Computed values

At the r2SCAN+rVV10 level, the reaction N-H* + SiMe2(nOct)(NMe2) → N-SiMe2(nOct)* + HNMe2 (SiMe2(nOct)(NMe2) = (dimethylamino)dimethyl(octyl)silane) on amorphous Si3N4 with 4.3 NH2 and 4.3 NH per nm² (2.33 nm² cell) (remark: its edge-sharing tetrahedra may be unusually reactive; one patch of a glass that a learned potential made; the slab has a lower form) shows a Si-N distance of the bond formed in the reaction, in the product geometry of 1.74 Å.